{"formula": "GaAl2InPAs3", "sg": "Pm", "xc": "MS2", "energy of mixing from GaAl3PAs3 and GaIn3PAs3 in the Pmm2 structure [meV/atom]": 6.533}
{"formula": "GaAlIn2PAs3", "sg": "Pmm2, #25", "xc": "r2SCAN-L", "energy of mixing from GaAl3PAs3 and GaIn3PAs3 in the Pmm2 structure [meV/atom]": 10.72}